{"formula": "Bi₃InNa₄S₈", "sg": "R3̄m, No. 166", "xc": "r²SCAN", "⟨q_Bader⟩(Na) [e]": 0.86, "⟨q_Bader⟩(Bi) [e]": 1.38, "⟨q_Bader⟩(In) [e]": 1.45, "⟨q_Bader⟩(S) [e]": -1.13}
{"formula": "Br₅Fr₄Na", "sg": "I4, No. 79", "xc": "r2SCAN+rVV10", "⟨q_Bader⟩(Fr) [e]": 0.84, "⟨q_Bader⟩(Na) [e]": 0.89, "⟨q_Bader⟩(Br) [e]": -0.85}
{"formula": "Mg2PtCu3", "sg": "R-3m", "xc": "r²SCAN", "⟨q_Bader⟩(Mg) [e]": 1.58, "⟨q_Bader⟩(Pt) [e]": -2.03, "⟨q_Bader⟩(Cu) [e]": -0.38}
{"formula": "BiNSe₂Th", "sg": "P4/nmm, No. 129", "xc": "r2SCAN+rVV10", "⟨q_Bader⟩(Bi) [e]": 1.11, "⟨q_Bader⟩(Th) [e]": 2.42, "⟨q_Bader⟩(N) [e]": -1.70, "⟨q_Bader⟩(Se) [e]": -0.92}
{"formula": "La₄Sb₈Zn₃", "sg": "I4̄2m, No. 121", "xc": "r2SCAN+rVV10", "⟨q_Bader⟩(La) [e]": 1.50, "⟨q_Bader⟩(Zn) [e]": 0.18, "⟨q_Bader⟩(Sb) [e]": -0.81}
{"formula": "chromium aluminum carbide MAX phase", "sg": "P6₃/mmc, No. 194", "xc": "r²SCAN", "⟨q_Bader⟩(Cr) [e]": 0.60, "⟨q_Bader⟩(Al) [e]": 0.32, "⟨q_Bader⟩(C) [e]": -1.52}
{"formula": "K6EuI8", "sg": "Fm-3m", "xc": "r2SCAN+rVV10", "⟨q_Bader⟩(K) [e]": 0.83, "⟨q_Bader⟩(Eu) [e]": 1.47, "⟨q_Bader⟩(I) [e]": -0.81}
{"formula": "Ag₂Mg₃PdY₃", "sg": "P6̄2m, No. 189", "xc": "r²SCAN", "⟨q_Bader⟩(Y) [e]": 1.57, "⟨q_Bader⟩(Mg) [e]": 1.28, "⟨q_Bader⟩(Pd) [e]": -3.44, "⟨q_Bader⟩(Ag) [e]": -2.56}
{"formula": "C₈H₁₀CuN₆S₂", "sg": "P1̄, No. 2", "xc": "r2SCAN+rVV10", "⟨q_Bader⟩(Cu) [e]": 1.17, "⟨q_Bader⟩(C) [e]": 0.46, "⟨q_Bader⟩(N) [e]": -1.19, "⟨q_Bader⟩(H) [e]": 0.19, "⟨q_Bader⟩(S) [e]": 0.19}
{"formula": "CoLa₃Sn₇", "sg": "Amm2, No. 38", "xc": "r²SCAN", "⟨q_Bader⟩(La) [e]": 1.38, "⟨q_Bader⟩(Co) [e]": -0.59, "⟨q_Bader⟩(Sn) [e]": -0.50}
{"formula": "HfRhZnZr", "sg": "P4mm, No. 99", "xc": "r²SCAN", "⟨q_Bader⟩(Hf) [e]": 1.43, "⟨q_Bader⟩(Zr) [e]": 1.35, "⟨q_Bader⟩(Rh) [e]": -1.72, "⟨q_Bader⟩(Zn) [e]": -1.06}
{"formula": "La2Y3Sn2", "sg": "C2/m", "xc": "r²SCAN", "⟨q_Bader⟩(La) [e]": 1.02, "⟨q_Bader⟩(Y) [e]": 0.89, "⟨q_Bader⟩(Sn) [e]": -2.36}
{"formula": "La₂MnP₄Rh₃", "sg": "P4̄m2, No. 115", "xc": "r²SCAN", "⟨q_Bader⟩(La) [e]": 1.59, "⟨q_Bader⟩(Mn) [e]": 0.78, "⟨q_Bader⟩(Rh) [e]": -0.45, "⟨q_Bader⟩(P) [e]": -0.65}
{"formula": "Au₆GaGe₂", "sg": "C2/m, No. 12", "xc": "r²SCAN", "⟨q_Bader⟩(Au) [e]": -0.28, "⟨q_Bader⟩(Ga) [e]": 0.71, "⟨q_Bader⟩(Ge) [e]": 0.49}
{"formula": "Pd3Pt4Cu", "sg": "C2/m", "xc": "r²SCAN", "⟨q_Bader⟩(Pd) [e]": 0.11, "⟨q_Bader⟩(Pt) [e]": -0.19, "⟨q_Bader⟩(Cu) [e]": 0.44}
{"formula": "B₂GdRu", "sg": "Pnma, No. 62", "xc": "r²SCAN", "⟨q_Bader⟩(Gd) [e]": 1.51, "⟨q_Bader⟩(Ru) [e]": -0.35, "⟨q_Bader⟩(B) [e]": -0.58}